(211)-oriented cubic ordered Ta₀.₅Nb₀.₅W surface (space group Fm3̄m, no. 225); DFT-r2SCAN; surface energy: 3.34 J/m2
(110)-oriented tetragonal Li₄YbMg₄ surface (space group I4/mmm, no. 139); DFT-r2SCAN; adsorption energy of whole N2 in r2SCAN: -1.75 eV
trigonal Nd₁₄O₂₀Se (space group P3̄, no. 147); r2SCAN+U; density: 7.09 g/cm³; energy above competing phases: 52 meV/atom
orthorhombic Ca₂CuO₃ (space group Immm, no. 71); DFT-r2SCAN; bulk modulus: 125 GPa